1. a-InGaO (In:Ga = 1:5), Ga atom (with a share of the trapped electrons; neighbours O at 1.87, 1.88 and 1.93 Å; nearest metal Ga at 2.41 Å; 3.5 Å from the defect) at interstitial H (charge -1; as a hydroxyl; nearest metals Ga at 2.3 Å, Ga at 2.5 Å, Ga at 2.6 Å, Ga at 2.7 Å and Ga at 2.9 Å): HSE06 on r²SCAN geometries (remark: such values missed their lab check; a learned potential made the glass; metals trap two of the electrons, and in HSE06 such forms are almost never as stable as charge +1; includes a lasting rearrangement of the glass) NQCC C_Q for Ga-71 -20.9 MHz, quadrupolar asymmetry parameter ηQ 0.64
2. a-GaZnO (Ga:Zn = 5:1), Ga atom (bonded to 4 O at 1.83 to 1.87 Å) (the highest in coupling of 3 such), defect-free, quenched sample 7: HSE06 on r²SCAN geometries (remark: such values missed their lab check; a learned potential made the glass) NQCC C_Q for Ga-71 7.0 MHz